DFT results

- α-Al2O3, platinum-on-aluminum substitution, charge -2, spin 1/2, about C1 symmetry, nucleus: Al with 6 O at 1.86 to 1.97 Å, 4.59 Å from the atom with the most spin: hybrid DFT (HSE06) (remark: this charge is never the stable one; the isotropic part lacks core polarization) principal ²⁷Al hyperfine value (smallest in size) 5.76 MHz, principal ²⁷Al hyperfine value (middle in size) 5.89 MHz, principal ²⁷Al hyperfine value (largest in size) 7.49 MHz